Simulation summary

At the transition-state theory on optB88-vdW//r2SCAN+rVV10 level, the reaction O-[C3H9Si]* + Hf(NO3)4 → O-Hf(NO3)3* + [C3H9Si]NO3 at a full inhibitor layer of (dimethylamino)trimethylsilane (bound by SiMe3(NMe2) + H* → SiC3H9* + C2H7N; 2.8 per nm²) on a-SiO2 slab with 4.1 surface OH per nm² (lateral cell area 1.45 nm², under 10 Pa of gas) (remark: not checked against measurements; one patch of a glass that a learned potential made; the slab has a lower form; with estimated vibrations) shows a log10 of the site-normalised net rate (s⁻¹) at 150 °C, parallel reactions not considered of -15.7, a log10 of the site-normalised net rate (s⁻¹) at 250 °C, parallel reactions not considered of -13.2 and a log10 of the site-normalised net rate (s⁻¹) at 350 °C, parallel reactions not considered of -11.4.
At the transition-state theory on r2SCAN+rVV10 level, the reaction HfCl4 → HfCl4* (between the inhibitors) at a full inhibitor layer of ethanol (bound by EtOH → C2H5O* + ½ H2; 6.7 per nm²), less one molecule per cell, on clean TiN(100) surface (lateral cell area 1.78 nm², under 10 Pa of gas) (remark: not checked against measurements; from a constrained structure, not a true saddle; the product can fall back, so it assumes a further step that takes 1 s; the top may be a constrained point on the way into the layer; with estimated vibrations) shows a log10 of the site-normalised net rate (s⁻¹) at 150 °C, parallel reactions not considered of 2.5, a log10 of the site-normalised net rate (s⁻¹) at 250 °C, parallel reactions not considered of 1.9 and a log10 of the site-normalised net rate (s⁻¹) at 350 °C, parallel reactions not considered of 0.8.
According to transition-state theory on ωB97M-V//r2SCAN+rVV10, the reaction [C2H3O2]* + Mo(cht)(CO)3 → [C2H3O2]Mo(cht)(CO)2* + CO (Mo(cht)(CO)3 = tricarbonyl(cycloheptatriene)molybdenum) at a full inhibitor layer of acetic acid (bound by AcOH + OH* → C2H3O2* + H2O; 5.4 per nm²) on a-Al2O3 slab with 7.2 surface OH per nm² (lateral cell area 1.11 nm², under 10 Pa of gas) (remark: not checked against measurements; an unconfirmed saddle; one patch of a glass that a learned potential made; the reference layer relaxed to a lower form; the slab has a lower form; with estimated vibrations) has a log10 of the site-normalised net rate (s⁻¹) at 150 °C, parallel reactions not considered of -12.6, a log10 of the site-normalised net rate (s⁻¹) at 250 °C, parallel reactions not considered of -10.4 and a log10 of the site-normalised net rate (s⁻¹) at 350 °C, parallel reactions not considered of -8.8.
At the transition-state theory on optB88-vdW//r2SCAN+rVV10 level, the reaction [C4H9S]* + Ru(tmm)(CO)3 → [C4H9S]Ru(tmm)(CO)2* + CO (Ru(tmm)(CO)3 = tricarbonyl(trimethylenemethane)ruthenium) at a full inhibitor layer of butanethiol (bound by BuSH → C4H9S* + ½ H2; 5.7 per nm²), less one molecule per cell, on clean ruthenium (0001) surface (lateral cell area 1.57 nm², under 10 Pa of gas) (remark: not checked against measurements; from a constrained structure, not a true saddle; other bonds change too; the true top may be higher; with estimated vibrations) shows a log10 of the site-normalised net rate (s⁻¹) at 150 °C, parallel reactions not considered of -16.7, a log10 of the site-normalised net rate (s⁻¹) at 250 °C, parallel reactions not considered of -13.8 and a log10 of the site-normalised net rate (s⁻¹) at 350 °C, parallel reactions not considered of -11.7.
At the transition-state theory on HSE06-D3(BJ)//r2SCAN+rVV10 level, the reaction [C6H6N]* + HfCl4 → Cl* + [C6H6N]HfCl3 at a full inhibitor layer of aniline (bound by aniline + OH* → C6H6N* + H2O; 4.2 per nm²), less one molecule per cell, on a-HfO2 slab with 6.7 surface OH per nm² (lateral cell area 1.19 nm², under 10 Pa of gas) (remark: not checked against measurements; from a constrained structure, not a true saddle; one patch of a glass that a learned potential made; the products lie above the transition state; with estimated vibrations) shows a log10 of the site-normalised net rate (s⁻¹) at 150 °C, parallel reactions not considered of -0.3, a log10 of the site-normalised net rate (s⁻¹) at 250 °C, parallel reactions not considered of -0.6 and a log10 of the site-normalised net rate (s⁻¹) at 350 °C, parallel reactions not considered of -0.7.
At the transition-state theory on r2SCAN+rVV10 level, the reaction Mo(cht)(CO)3 → C10H7MoO3* + H* (by C-H scission; Mo(cht)(CO)3 = tricarbonyl(cycloheptatriene)molybdenum) at a full inhibitor layer of aniline (bound by aniline → C6H6N* + ½ H2; 2.0 per nm²) on bare W(110) (1.48 nm² cell, gas at 10 Pa) (remark: not checked against measurements; assumes that the H is carried off; with estimated vibrations) shows a log10 of the site-normalised net rate (s⁻¹) at 150 °C, parallel reactions not considered of 4.2, a log10 of the site-normalised net rate (s⁻¹) at 250 °C, parallel reactions not considered of 4.1 and a log10 of the site-normalised net rate (s⁻¹) at 350 °C, parallel reactions not considered of 4.1.
According to transition-state theory on optB88-vdW//r2SCAN+rVV10, the reaction [C2H3O2]* + MoOF4 → F* + [C2H3O2]MoOF3 at a full inhibitor layer of acetic acid (bound by AcOH + NH2* → C2H3O2* + NH3; 4.3 per nm²) on NH2/NH-terminated amorphous Si3N4 (4.3 NH2/nm², 4.3 NH/nm²) (lateral cell area 1.16 nm², under 10 Pa of gas) (remark: not checked against measurements; a higher saddle may lie on the way; an unconfirmed saddle; its edge-sharing tetrahedra may be unusually reactive; its electronic state is in doubt; one patch of a glass that a learned potential made; the by-product is still bonded; the slab has a lower form; with estimated vibrations) has a log10 of the site-normalised net rate (s⁻¹) at 250 °C, parallel reactions not considered of -5.3, a log10 of the site-normalised net rate (s⁻¹) at 400 °C, parallel reactions not considered of -3.7 and a log10 of the site-normalised net rate (s⁻¹) at 550 °C, parallel reactions not considered of -2.8.
According to transition-state theory on rev-vdW-DF2//r2SCAN+rVV10, the reaction MoO2Cl2 → MoO2Cl* + Cl* at a full inhibitor layer of trimethylamine (bound by NMe3 → C3H8N* + ½ H2; 3.3 per nm²) on clean molybdenum (110) surface (lateral cell area 1.54 nm², under 10 Pa of gas) (remark: not checked against measurements; the product can fall back, so it assumes a further step that takes 1 s; with estimated vibrations) has a log10 of the site-normalised net rate (s⁻¹) at 250 °C, parallel reactions not considered of -4.8, a log10 of the site-normalised net rate (s⁻¹) at 400 °C, parallel reactions not considered of -3.8 and a log10 of the site-normalised net rate (s⁻¹) at 550 °C, parallel reactions not considered of -3.1.